Computed values

We ran r2SCAN+rVV10 on WBi2Te5 (space group C2) and found that its computed least direct gap is 0.83 eV.
We ran DFT (r2SCAN) on Zn2HfMg (space group R3m) and found that its volume is 17.7 Å³ per atom.
We ran r2SCAN+rVV10 on Rh3MnSb4 (space group P21/m) and found that its net magnetic moment is 0.00 μB per atom.
We ran DFT (r2SCAN) on Pd4Co3B3 (space group P63mc) and found that its volume is 11.0 Å³ per atom.
We ran r2SCAN+U on CoRuO5B (space group C2221) and found that its net magnetic moment is 0.00 μB per atom.
When TaInO (space group P4/nmm) is calculated with DFT (r2SCAN) (remark: the magnetic order is undecided), the largest atomic moment is 0.33 μB, the magnetisation is 0.00 T, the size of the spin polarisation at Fermi level is 0.00 % and the lead of parallel spins over the best other order is 0.0 meV per magnetic atom.
We ran DFT (r2SCAN) on the VBN2 (10-10) surface (space group P63mc) and found that its surface energy is 1.49 J/m².
We ran r2SCAN+rVV10 on tetragonal Cu2BaS2 and found that its bulk modulus is 77 GPa.
When Mn2GeTaSe6 (space group P-1) is calculated with r2SCAN+rVV10 (remark: the magnetic order is undecided), the net magnetic moment is 0.01 μB per atom.
We ran r2SCAN+rVV10 on TaHfCuTe5 (space group R3m) and found that its volume is 27.5 Å³ per atom.
We ran DFT (r2SCAN) on In3Ge2 (space group P21/m) and found that its volume is 26.0 Å³ per atom.
We ran r2SCAN+rVV10 on GeTaSe4 (space group P-6m2) and found that its computed band gap is 0.00 eV.